[r2SCAN] V_O + H near the interface of a-HfO2 on a-InGa3Zn2O8, in the amorphous HfO2, 5.8 Å away from interface 1 (remark: one site in one model; the passivant doesn't stay bonded at the defect; this method missed its lab check): O-H bond length, charge state +3 = 0.970 Å, oxygen–hydrogen harmonic stretching wavenumber, charge state +3 = 3670 1/cm, O-H stretching-mode wavenumber including anharmonicity, charge state +3 = 3485 1/cm, harmonic O-D stretch wavenumber at charge state +3 = 2672 1/cm, anharmonic O-D stretch wavenumber at charge state +3 = 2573 1/cm
[r2SCAN] an O vacancy with added H near the interface of amorphous SiO2 on amorphous InGaZnO4 (model 2), 5.7 Å into the amorphous SiO2 from interface 2 (remark: one site in one model; the passivant doesn't stay bonded at the defect; its depth differs with its charge; this method missed its lab check): O-H bond length, charge state +3 = 0.972 Å, oxygen–hydrogen harmonic stretching wavenumber, charge state +3 = 3557 1/cm, O-H stretching-mode wavenumber including anharmonicity, charge state +3 = 3304 1/cm, harmonic O-D stretch wavenumber at charge state +3 = 2590 1/cm, anharmonic O-D stretch wavenumber at charge state +3 = 2456 1/cm